(110) ordered Cs0.5K0.5F surface (P4/mmm), 5.8-Å-thick slab by RPBE → E_vac − E_VBM 5.02 eV
HfZr2Se6 (R-3), two-dimensional crystal, 4-layer by PBE+D3(BJ) → E_vac − E_VBM 5.46 eV